Relaxed structures from a DFT study of interstitial W at the perfect screw dislocation in Si (Fd-3m)

They can include metastable forms and reference structures, such as a clean host or a free molecule. Learned potentials proposed many of the starting structures, and made any amorphous part.

The defect in the dipole's cell (Si576W, charge +2), relaxed in r2SCAN:
577
Lattice="20.3435 -18.8596 1.9249 19.8426 18.8596 -1.9245 0 0 15.3992" pbc="T T T"
Si 28.889 9.828 -0.931
Si 13.277 8.979 -0.752
Si 13.272 6.618 -0.66
Si 26.651 9.094 -0.716
Si 15.499 9.772 -0.589
Si 15.498 12.134 -0.574
Si 24.412 13.011 -0.574
Si 17.767 5.864 -0.479
Si 24.434 5.935 -0.516
Si 19.983 6.675 -0.454
Si 19.977 9.034 -0.507
Si 22.196 9.842 -0.537
Si 22.191 12.203 -0.49
Si 17.718 12.931 -0.468
Si 17.793 3.51 -0.324
Si 17.697 15.288 -0.336
Si 19.907 16.103 -0.3
Si 13.57 -0.452 0.049
Si 26.653 -0.373 0.043
Si 15.739 0.357 -0.028
Si 22.268 0.413 -0.036
Si 32.495 0.364 -0.036
Si 39.066 0.389 0.019
Si 19.837 18.454 -0.023
Si 5.582 0.44 0.085
Si 24.653 -3.505 0.379
Si 13.506 -2.811 0.365
Si 28.738 0.594 0.361
Si 5.476 2.785 0.363
Si 34.536 3.492 0.433
Si 26.873 -2.701 0.512
Si 32.318 2.684 0.585
Si 7.709 3.507 0.607
Si 11.308 -6.015 0.732
Si 11.318 -3.697 0.651
Si 7.704 5.88 0.695
Si 29.151 -6.673 0.8
Si 30.009 6.711 0.906
Si 9.924 9.007 0.94
Si 9.92 6.645 1.033
Si 30.019 9.061 0.957
Si 9.054 -6.675 1.057
Si 31.377 -5.923 1.101
Si 31.388 -3.558 1.143
Si 12.162 9.743 1.144
Si 27.759 6.028 1.199
Si 12.197 2.676 1.34
Si 27.749 3.709 1.284
Si 14.407 5.837 1.31
Si 16.629 8.985 1.347
Si 25.543 9.861 1.255
Si 25.543 12.224 1.308
Si 6.761 -2.662 1.382
Si 16.631 6.63 1.416
Si 23.323 6.709 1.419
Si 23.318 9.069 1.376
Si 18.846 9.797 1.413
Si 14.385 12.89 1.35
Si 4.543 -3.484 1.501
Si 33.601 -2.8 1.477
Si 14.42 3.479 1.477
Si 21.105 5.902 1.482
Si 18.841 12.155 1.45
Si 21.056 12.964 1.454
Si 10.279 -0.547 1.607
Si 18.919 2.731 1.638
Si 25.57 2.8 1.552
Si 21.129 3.543 1.628
Si 21.03 15.32 1.597
Si 33.55 -0.46 1.88
Si 23.341 -0.379 1.934
Si 2.183 0.414 1.92
Si 12.401 0.353 1.883
Si 18.994 0.381 1.921
Si 25.503 0.439 1.885
Si 35.747 0.361 1.946
Si 16.786 -0.431 1.961
Si 6.662 -0.339 2.034
Si 19.159 -16.118 2.204
Si 21.367 -15.305 2.215
Si 21.291 -3.538 2.204
Si 16.841 -2.785 2.189
Si 23.5 -2.724 2.247
Si 21.349 -12.949 2.345
Si 19.097 -6.696 2.342
Si 21.316 -5.894 2.346
Si 14.625 -3.583 2.295
Si 35.664 2.706 2.304
Si 4.351 3.571 2.292
Si 16.889 -12.211 2.396
Si 23.566 -12.148 2.411
Si 16.882 -9.852 2.441
Si 23.569 -9.79 2.438
Si 19.104 -9.054 2.391
Si 14.637 -5.938 2.432
Si 14.666 -13.007 2.499
Si 25.795 -6.632 2.494
Si 28.042 -3.502 2.536
Si 10.153 -2.769 2.519
Si 12.417 -9.075 2.65
Si 25.788 -8.987 2.566
Si 12.419 -6.729 2.646
Si 31.163 3.494 2.624
Si 28.03 -5.869 2.666
Si 8.802 2.864 2.654
Si 31.157 5.861 2.739
Si 28.778 0.595 2.812
Si 8.699 0.56 2.934
Si 28.892 9.844 2.933
Si 32.517 -6.77 3.033
Si 7.934 -5.86 3.048
Si 11.053 5.839 3.024
Si 30.274 -2.81 3.063
Si 28.912 2.892 3.122
Si 13.286 8.961 3.11
Si 7.944 -3.492 3.162
Si 11.052 3.475 3.176
Si 13.282 6.608 3.2
Si 26.663 6.729 3.184
Si 26.661 9.086 3.16
Si 24.443 5.935 3.342
Si 19.969 9.03 3.341
Si 15.512 9.74 3.258
Si 22.189 9.837 3.312
Si 15.518 12.088 3.269
Si 24.405 13.004 3.268
Si 34.724 -3.613 3.391
Si 17.754 5.864 3.371
Si 19.974 6.671 3.393
Si 22.185 12.196 3.358
Si 17.723 12.923 3.383
Si 36.928 -2.797 3.536
Si 3.392 -2.717 3.48
Si 15.56 2.697 3.464
Si 17.777 3.506 3.523
Si 24.467 3.578 3.48
Si 17.707 15.282 3.519
Si 22.258 2.766 3.573
Si 19.909 16.101 3.555
Si 3.225 -0.379 3.837
Si 36.865 -0.447 3.835
Si 26.779 -0.329 3.755
Si 15.605 0.354 3.833
Si 30.4 -0.605 3.945
Si 13.379 -0.457 3.932
Si 20.127 -0.4 3.872
Si 32.514 0.344 3.897
Si 5.392 0.435 3.907
Si 22.325 0.416 3.863
Si 39.067 0.377 3.868
Si 19.804 18.449 3.865
Si 22.484 -16.095 4.118
Si 17.964 -3.566 4.128
Si 20.177 -2.755 4.105
Si 18.034 -15.343 4.164
Si 24.654 -3.486 4.224
Si 13.492 -2.801 4.214
Si 5.461 2.792 4.218
Si 18.011 -12.985 4.3
Si 24.682 -12.935 4.339
Si 20.23 -12.179 4.281
Si 20.226 -9.82 4.317
Si 15.763 -6.721 4.344
Si 22.447 -6.656 4.293
Si 17.983 -5.923 4.264
Si 26.875 -2.67 4.332
Si 34.52 3.48 4.291
Si 15.764 -9.079 4.383
Si 22.448 -9.017 4.351
Si 24.669 -5.851 4.38
Si 13.544 -12.233 4.47
Si 26.905 -12.155 4.501
Si 13.544 -9.88 4.526
Si 26.908 -9.802 4.505
Si 11.258 -3.519 4.467
Si 32.305 2.669 4.452
Si 7.647 3.68 4.495
Si 11.267 -5.893 4.57
Si 7.662 5.997 4.562
Si 29.137 -9.056 4.739
Si 29.144 -6.7 4.65
Si 30.028 6.652 4.732
Si 9.925 9.01 4.792
Si 30.024 9.018 4.792
Si 9.049 -6.654 4.921
Si 31.402 -6.055 4.938
Si 31.414 -3.739 4.95
Si 9.914 6.655 4.88
Si 12.166 9.726 5.009
Si 27.809 5.894 5.061
Si 25.528 9.879 5.099
Si 6.769 -2.692 5.203
Si 12.207 2.645 5.22
Si 27.832 3.521 5.164
Si 14.405 5.824 5.174
Si 16.627 8.986 5.212
Si 23.312 9.068 5.225
Si 25.528 12.233 5.16
Si 14.404 12.83 5.182
Si 4.548 -3.499 5.341
Si 33.593 -2.873 5.323
Si 14.427 3.462 5.339
Si 21.098 5.904 5.329
Si 16.629 6.627 5.276
Si 23.315 6.709 5.266
Si 18.848 9.794 5.267
Si 18.845 12.153 5.303
Si 21.062 12.967 5.305
Si 25.603 2.788 5.405
Si 21.04 15.325 5.447
Si 8.682 0.531 5.455
Si 18.91 2.733 5.48
Si 21.121 3.547 5.468
Si 6.563 -0.37 5.739
Si 18.98 0.381 5.739
Si 25.77 0.453 5.743
Si 33.621 -0.532 5.752
Si 16.787 -0.435 5.759
Si 23.526 -0.364 5.792
Si 35.777 0.333 5.824
Si 2.171 0.409 5.825
Si 12.295 0.323 5.878
Si 16.831 -2.786 6.029
Si 19.15 -16.131 6.059
Si 21.363 -15.32 6.067
Si 14.619 -3.592 6.14
Si 21.312 -3.524 6.058
Si 23.532 -2.712 6.106
Si 4.343 3.568 6.149
Si 21.348 -12.962 6.196
Si 16.884 -12.215 6.249
Si 19.105 -9.051 6.244
Si 19.105 -6.691 6.197
Si 21.327 -5.883 6.2
Si 35.642 2.678 6.16
Si 23.567 -12.16 6.262
Si 16.883 -9.854 6.294
Si 23.565 -9.802 6.288
Si 25.789 -6.66 6.338
Si 14.635 -5.947 6.272
Si 14.663 -13.018 6.358
Si 25.79 -9.022 6.41
Si 12.41 -6.727 6.447
Si 28.011 -3.514 6.358
Si 30.291 -0.631 6.375
Si 8.814 2.754 6.362
Si 12.411 -9.085 6.469
Si 28.01 -5.88 6.509
Si 10.162 -2.879 6.511
Si 31.147 3.473 6.502
Si 31.15 5.847 6.602
Si 30.275 -2.925 6.783
Si 10.26 -0.574 6.785
Si 28.89 9.823 6.762
Si 32.524 -6.798 6.902
Si 7.915 -5.852 6.906
Si 11.037 5.84 6.87
Si 7.912 -3.489 7.041
Si 11.023 3.474 7
Si 26.655 6.732 6.978
Si 13.281 8.959 6.976
Si 26.655 9.081 6.979
Si 28.959 2.726 7.084
Si 13.274 6.604 7.056
Si 15.505 9.753 7.124
Si 15.508 12.109 7.144
Si 24.41 13.013 7.127
Si 34.765 -3.698 7.192
Si 17.763 5.869 7.227
Si 24.441 5.927 7.179
Si 19.98 6.676 7.246
Si 19.974 9.034 7.196
Si 22.194 9.842 7.164
Si 22.189 12.203 7.211
Si 17.723 12.918 7.236
Si 3.411 -2.719 7.325
Si 15.579 2.7 7.324
Si 24.456 3.569 7.314
Si 36.929 -2.809 7.385
Si 22.245 2.765 7.407
Si 17.79 3.514 7.376
Si 17.706 15.275 7.368
Si 19.911 16.099 7.402
Si 32.194 0.246 7.573
Si 13.567 -0.452 7.748
Si 36.796 -0.466 7.747
Si 3.362 -0.376 7.691
Si 20.103 -0.404 7.69
Si 15.734 0.359 7.67
Si 22.316 0.41 7.652
Si 39 0.367 7.744
Si 19.833 18.452 7.671
Si 26.843 -0.321 7.796
Si 5.586 0.442 7.786
Si 20.17 -2.756 7.948
Si 22.472 -16.097 7.982
Si 18.014 -15.355 8.019
Si 17.955 -3.563 7.973
Si 29.06 0.496 7.984
Si 20.224 -12.185 8.129
Si 22.456 -6.656 8.144
Si 17.973 -5.922 8.112
Si 24.682 -3.486 8.074
Si 13.504 -2.811 8.064
Si 5.479 2.786 8.064
Si 34.474 3.425 8.149
Si 18.004 -12.996 8.151
Si 24.68 -12.936 8.198
Si 20.227 -9.825 8.166
Si 15.756 -9.082 8.233
Si 22.449 -9.017 8.2
Si 15.752 -6.723 8.194
Si 24.68 -5.848 8.228
Si 26.908 -2.67 8.211
Si 13.531 -12.229 8.321
Si 32.244 2.584 8.329
Si 7.711 3.509 8.308
Si 26.895 -12.14 8.4
Si 13.529 -9.863 8.373
Si 26.901 -9.793 8.381
Si 11.307 -6.016 8.43
Si 11.317 -3.697 8.351
Si 7.706 5.883 8.397
Si 29.135 -6.698 8.494
Si 29.133 -9.054 8.591
Si 30.014 6.681 8.575
Si 9.923 9.013 8.643
Si 30.019 9.038 8.64
Si 9.921 6.651 8.736
Si 9.053 -6.678 8.754
Si 31.375 -6.018 8.768
Si 31.388 -3.693 8.771
Si 27.752 3.663 8.934
Si 27.769 5.991 8.882
Si 12.157 9.76 8.86
Si 25.545 9.856 8.947
Si 12.199 2.675 9.043
Si 14.407 5.837 9.025
Si 25.544 12.22 9.005
Si 33.615 -2.982 9.071
Si 6.761 -2.659 9.082
Si 16.63 6.634 9.127
Si 23.324 6.706 9.112
Si 16.628 8.991 9.067
Si 23.319 9.066 9.073
Si 18.847 9.797 9.119
Si 14.379 12.896 9.054
Si 4.544 -3.483 9.202
Si 25.57 2.791 9.247
Si 14.421 3.48 9.184
Si 21.106 5.901 9.179
Si 18.841 12.154 9.158
Si 21.056 12.964 9.157
Si 10.28 -0.547 9.307
Si 18.918 2.731 9.333
Si 21.128 3.542 9.318
Si 21.03 15.32 9.3
Si 33.305 -0.725 9.524
Si 23.383 -0.381 9.628
Si 2.181 0.416 9.614
Si 12.401 0.353 9.583
Si 18.993 0.38 9.604
Si 25.562 0.434 9.584
Si 16.785 -0.433 9.652
Si 6.67 -0.336 9.732
Si 35.523 0.289 9.677
Si 19.129 -16.137 9.916
Si 21.346 -15.314 9.92
Si 21.3 -3.54 9.902
Si 16.837 -2.787 9.886
Si 23.516 -2.729 9.943
W 30.878 -0.054 9.927
Si 21.343 -12.954 10.047
Si 19.095 -6.704 10.041
Si 21.316 -5.898 10.045
Si 14.623 -3.587 9.993
Si 35.59 2.662 10.031
Si 4.354 3.578 9.989
Si 16.863 -12.241 10.098
Si 23.564 -12.144 10.111
Si 16.87 -9.874 10.141
Si 23.577 -9.78 10.138
Si 19.094 -9.066 10.091
Si 14.634 -5.942 10.129
Si 14.635 -13.054 10.202
Si 25.828 -6.598 10.19
Si 28.154 -3.406 10.189
Si 10.152 -2.769 10.218
Si 12.414 -9.085 10.341
Si 25.8 -8.963 10.263
Si 12.417 -6.737 10.342
Si 28.067 -5.797 10.356
Si 8.807 2.868 10.353
Si 31.095 3.492 10.359
Si 31.132 5.862 10.437
Si 30.391 -2.492 10.493
Si 8.704 0.564 10.634
Si 28.893 9.836 10.618
Si 32.503 -6.747 10.746
Si 7.934 -5.861 10.744
Si 11.055 5.847 10.726
Si 28.829 2.898 10.837
Si 13.278 8.988 10.825
Si 26.663 9.077 10.849
Si 7.944 -3.492 10.861
Si 28.684 0.582 10.898
Si 11.056 3.481 10.877
Si 13.281 6.627 10.909
Si 26.664 6.718 10.865
Si 24.442 5.934 11.036
Si 19.972 9.029 11.043
Si 15.503 9.772 10.973
Si 22.192 9.836 11.01
Si 15.499 12.13 10.993
Si 24.407 13.003 10.965
Si 34.718 -3.607 11.079
Si 17.758 5.861 11.074
Si 19.976 6.67 11.092
Si 22.187 12.196 11.058
Si 17.717 12.932 11.087
Si 36.924 -2.799 11.227
Si 3.393 -2.716 11.181
Si 15.563 2.693 11.164
Si 17.78 3.504 11.221
Si 24.456 3.578 11.168
Si 17.696 15.29 11.22
Si 22.248 2.765 11.264
Si 19.904 16.104 11.254
Si 3.234 -0.376 11.527
Si 36.835 -0.446 11.498
Si 15.606 0.351 11.528
Si 22.303 0.413 11.532
Si 39.048 0.377 11.541
Si 19.819 18.455 11.533
Si 13.38 -0.459 11.63
Si 20.113 -0.406 11.553
Si 26.682 -0.388 11.551
Si 5.399 0.44 11.601
Si 32.471 0.64 11.705
Si 22.486 -16.093 11.814
Si 17.962 -3.57 11.823
Si 20.175 -2.759 11.799
Si 17.981 -15.379 11.872
Si 24.67 -3.502 11.917
Si 13.491 -2.803 11.912
Si 5.468 2.799 11.913
Si 17.988 -13.009 12
Si 24.688 -12.925 12.036
Si 20.213 -12.195 11.979
Si 20.219 -9.831 12.015
Si 22.443 -9.025 12.049
Si 15.759 -6.725 12.04
Si 22.447 -6.664 11.99
Si 17.979 -5.926 11.96
Si 26.909 -2.716 12.017
Si 34.527 3.564 12.014
Si 15.757 -9.084 12.08
Si 24.671 -5.86 12.076
Si 13.528 -12.241 12.167
Si 26.911 -12.137 12.199
Si 13.535 -9.885 12.221
Si 26.92 -9.778 12.202
Si 11.257 -3.522 12.164
Si 32.286 2.893 12.25
Si 7.653 3.69 12.191
Si 29.161 -6.647 12.336
Si 11.266 -5.896 12.265
Si 30.357 -0.181 12.327
Si 7.669 6.011 12.258
Si 29.149 -9.014 12.433
Si 30.012 6.671 12.432
Si 31.377 -3.509 12.532
Si 9.93 9.04 12.484
Si 30.016 9.031 12.489
Si 9.049 -6.661 12.612
Si 31.384 -5.881 12.601
Si 9.92 6.678 12.575
Si 12.152 9.813 12.699
Si 27.788 5.922 12.766
Si 25.532 9.875 12.793
Si 6.77 -2.691 12.902
Si 12.21 2.645 12.919
Si 27.772 3.558 12.879
Si 14.408 5.824 12.87
Si 16.627 8.991 12.91
Si 23.315 9.068 12.923
Si 25.531 12.23 12.856
Si 14.375 12.938 12.895
Si 4.549 -3.499 13.039
Si 33.583 -2.762 12.983
Si 14.43 3.462 13.038
Si 21.1 5.903 13.027
Si 16.63 6.631 12.975
Si 23.316 6.709 12.963
Si 18.848 9.798 12.966
Si 18.844 12.158 13.003
Si 21.062 12.969 13.004
Si 25.56 2.793 13.109
Si 21.038 15.328 13.145
Si 8.683 0.534 13.154
Si 18.91 2.73 13.178
Si 21.12 3.546 13.166
Si 6.563 -0.369 13.437
Si 33.658 -0.411 13.396
Si 18.975 0.377 13.429
Si 25.622 0.449 13.444
Si 16.784 -0.437 13.453
Si 23.425 -0.375 13.488
Si 2.182 0.413 13.507
Si 35.828 0.379 13.494
Si 12.298 0.323 13.577
Si 19.15 -16.131 13.748
Si 16.831 -2.788 13.726
Si 21.363 -15.318 13.758
Si 14.618 -3.592 13.838
Si 21.309 -3.529 13.752
Si 23.529 -2.721 13.794
Si 35.676 2.721 13.848
Si 4.35 3.573 13.843
Si 21.349 -12.959 13.891
Si 16.897 -12.185 13.947
Si 19.11 -9.041 13.941
Si 19.105 -6.686 13.893
Si 21.325 -5.886 13.896
Si 23.57 -12.155 13.959
Si 16.89 -9.832 13.991
Si 23.571 -9.796 13.985
Si 25.799 -6.648 14.039
Si 14.634 -5.947 13.97
Si 14.678 -12.956 14.062
Si 25.798 -9.011 14.109
Si 12.409 -6.725 14.144
Si 28.022 -3.494 14.071
Si 8.814 2.758 14.059
Si 12.407 -9.082 14.165
Si 28.027 -5.863 14.211
Si 10.163 -2.879 14.21
Si 31.103 3.575 14.257
Si 31.128 5.923 14.325
Si 30.283 -2.868 14.501
Si 10.262 -0.573 14.484
Si 32.492 -6.676 14.586
Si 7.918 -5.856 14.602
Si 11.037 5.847 14.562
Si 7.914 -3.491 14.738
Si 30.427 -0.541 14.66
Si 11.024 3.479 14.695
Si 26.643 6.749 14.689
Si 28.897 2.797 14.806
Si 34.704 -3.559 14.924
Si 3.41 -2.719 15.023
Si 15.582 2.697 15.021
Si 24.443 3.579 15.026
Si 36.92 -2.777 15.082
Si 22.235 2.767 15.113
Si 3.356 -0.376 15.387
Si 20.072 -0.405 15.395
Si 36.884 -0.43 15.397
Si 20.168 -2.757 15.645
Si 22.481 -16.092 15.672
Si 18.042 -15.331 15.709
Si 17.954 -3.562 15.671
Si 18.018 -12.975 15.845
Si 20.235 -12.176 15.825
Si 22.447 -6.661 15.842
Si 17.974 -5.919 15.81
Si 24.687 -12.93 15.895
Si 20.23 -9.819 15.863
Si 15.759 -9.071 15.933
Si 22.45 -9.019 15.897
Si 15.753 -6.715 15.893
Si 24.669 -5.863 15.927
Si 13.53 -12.201 16.028
Si 26.903 -12.13 16.097
Si 13.528 -9.842 16.075
Si 26.91 -9.779 16.08
Si 29.146 -9.036 16.29
